Simulation summary

Task: estimate the r²SCAN+rVV10 result for the Cu2 Ir1 Ni1(110) surface (P4mm, tetragonal) (3.7 Å thick film).
Answer: surface formation energy 2.57 J/m²

Q: What does MACE-MPA-0 (machine-learned potential) give for Cd substituting for Mg (12-fold site) in Mg2ScCu (C2/m) (1 in 16)?
A: The energy of substitution is -0.45 eV.

Task: estimate the SevenNet-0 (machine-learned potential) result for a neutral Cr_V center (8-fold site) in Cr1 Fe3 V4 (P4/mmm, tetragonal) (32-site supercell, all Δμ = 0 relative to the elemental phases).
Answer: E_f 0.29 eV

Task: estimate the DFT-r2SCAN result for a sheet of WMo4S4Se6.
Answer: lattice parameter a 3.263 angstrom, unit-cell edge length b 28.22 angstrom and thickness between the outermost atoms 3.493 angstrom

Task: estimate the DFT-r2SCAN result for the Co1 Hf2 Sn1(100) surface (P2_1/m, monoclinic) (16.3 Å thick film).
Answer: average distance from each atom to its closest neighbor 2.592 angstrom, distance between the top and bottom atomic planes of the slab 15.38 angstrom and shortest interatomic distance 2.517 angstrom

Task: estimate the DFT-r2SCAN result for Nb6 Pd1 Pt3 Ta6 (R3, rhombohedral).
Answer: electronic density of states near the Fermi level (within about 0.4 eV) 0.972 states/eV per atom and enthalpy of mixing ΔH_mix from the R32 end members Ta3Nb3Pt2 and Ta3Nb3Pd2 0.011 meV per atom

Q: What does DFT-PBEsol give for a (100)-oriented slab of P4 S1 Y5 (around 9 Å thick, {310} surface in the parent cubic setting)?
A: The lattice parameter a is 5.577 angstrom, the unit-cell edge length b is 8.819 angstrom, the average distance from each atom to its closest neighbor is 2.704 angstrom and the thickness between the outermost atoms is 8.076 angstrom.

Task: estimate the DFT-r2SCAN result for C1 N3 Ti4 (P2/c, monoclinic).
Answer: lattice parameter a 5.217 angstrom, unit-cell edge length b 6.017 angstrom, c 5.212 angstrom, ρ 5.287 g/cm3, average distance from each atom to its closest neighbor 2.103 angstrom and β angle of the conventional unit cell 109.5 degrees

Q: What does PET-OMat-S (machine-learned potential) give for a neutral C interstitial in GeSi7C2 (R3m) (30-atom cell, from the pure elements)?
A: The E_f is 2.21 eV.

Q: What does GW (G0W0 from HSE06) give for Hf1 O6 Si1 Sn2 (R3, rhombohedral)?
A: The calculated largest energy gap near the Fermi level is 3.872 eV and the calculated HOMO-LUMO energy gap ΔE_HL is 3.872 eV.

Q: What does DFT-r2SCAN give for the Al5 Ti2(100) surface (C2/m, monoclinic) (11.3 Å thick film)?
A: The average distance from each atom to its closest neighbor is 2.693 angstrom, the distance between the top and bottom atomic planes of the slab is 9.327 angstrom and the shortest interatomic distance is 2.653 angstrom.

Q: What does GAM give for the Al5 Cu2(110) surface (I4/mmm, tetragonal) (9.9 Å thick film) (remark: doubtful: it includes the strain energy of another functional's geometry)?
A: The surface formation energy is 1.83 J/m².

Task: estimate the r²SCAN+D3(BJ) result for a neutral V_Nb center in Nb1 S4 W1 (P1, triclinic) (simulation box of 36 atoms).
Answer: electronic density of states near the Fermi level (within about 0.4 eV) 0.481 states/eV per atom

Q: What does DFT-r2SCAN give for a Nb_Mo center in Cs1 Mo2 O8 V1 (P-3, trigonal) (1 of 6 replaced) (remark: doubtful: the result may have an error that comes from the set-up or the analysis)?
A: The max. atomic spin moment m_s is 1.248 μ_B.

Q: What does BLYP give for the (100) surface of Co3Si (Cmcm) (9.3 Å film)?
A: The electronic density of states near the Fermi level (within about 0.2 eV) is 1.053 states/eV per atom, the spin polarization near the Fermi level is -49.58 % and the max. atomic spin moment m_s is 1.484 μ_B.

Task: estimate the DFT-r2SCAN result for Rh substituting for Ir in W2Ir3Co3 (P-6m2) (11.1% Rh).
Answer: electronic density of states near the Fermi level (within about 0.4 eV) 0.548 states/eV per atom, spin polarization near the Fermi level -5.27 %, total magnetic moment per cell 9.904 μ_B and max. atomic spin moment m_s 1.318 μ_B

Q: What does DFT-r2SCAN give for RhNiCu6 (P4/mmm)?
A: The electronic density of states near the Fermi level (within about 0.4 eV) is 0.744 states/eV per atom.

Q: What does EAM (force field) give for TiW2 (I4/mmm)?
A: The volume per atom is 16.4 Å3/atom.

Q: What does MACE-MPA-0+D3(BJ) (machine-learned potential) give for a neutral Sr vacancy (site 2 of 2) in Sr4CaTe5 (I4/mmm) (30-atom cell, from the pure elements)?
A: The E_f is 5.09 eV.

Q: What does DFT-PBEsol give for the Ba1 O6 Rh1 Te1(11-20) surface (P312, trigonal) (7.8 Å thick film)?
A: The electronic density of states near the Fermi level (within about 0.2 eV) is 0.219 states/eV per atom, the spin polarization near the Fermi level is -88.26 % and the max. atomic spin moment m_s is 0.566 μ_B.

Q: What does rVV10 give for a sheet of GaAlS3 (Cmc21) (1 layer)?
A: The harmonic mean of the directional hole effective masses is 0.629 m_0.

Task: estimate the DFT-HSE06 result for Ag1 In1 Sn1 (F-43m, cubic).
Answer: electronic density of states near the Fermi level (within about 0.2 eV) 0.346 states/eV per atom and average Fermi velocity 13.32 10⁵ m/s

Task: estimate the DFT-PBEsol result for Sn substituting for C in MnCO3 (P2/c) (1 in 6) (remark: not the ground state).
Answer: total magnetic moment per cell 30 μ_B and max. atomic spin moment m_s 4.240 μ_B

Q: What does DFT-PBEsol give for Ag4 Ge1 Hg2 S8 Si1 (Pm, monoclinic)?
A: The E_form is -0.31 eV/atom.